First-principles data

Calculations on Li₃AgAuBr₅ [Imm2] with SevenNet-0 (machine-learned potential) (remark: doubtful: it includes the strain energy of another functional's geometry) yield a ΔEf of -1.02 eV/atom.